DFT results

* AgCu2PO4 (P-1): r²SCAN+rVV10 E_f -1.34 eV atom⁻¹